Calculated properties

Ir(Me-amd)(CO)2 adsorbed on Si-terminated IrSi(011) (axes b < a < c) (Me-amd: N,N'-dimethylacetamidinate) was studied in RPBE//rev-vdW-DF2 (remark: the same calculation in rev-vdW-DF2 missed its lab check), where its ΔE_ads (negative for stable adsorption) equals -1.42 eV and its formation energy (reference states: Ir(s), CH4(g), NH3(g), H2O(g), H2(g)) equals 8.27 eV. Mn2(CO)10 adsorbed on hydroxylated α-Al2O3(0001), with 15.3 bridging OH per nm² (coverage 0.73 per nm², intact) was studied in HSE06-D3//r2SCAN+rVV10 (remark: not checked against measurements), where its binding energy to the surface (negative if bound) equals -0.76 eV. benzotriazole adsorbed on bare Co(0001) (coverage 1.19 per nm², intact) was studied in rev-vdW-DF2 (remark: the same calculation in r2SCAN+rVV10 missed its lab check), where its binding energy to the surface (negative if bound) equals -1.71 eV. Within rev-vdW-DF2//r2SCAN+rVV10, N2H4 on chlorinated monoclinic HfO2(-111) with 2.3 terminal and 6.9 bridging Cl per nm² (adsorbed without dissociation, 0.76/nm²) (remark: not checked against measurements) is found to have a binding energy to the surface (negative if bound) of -0.67 eV.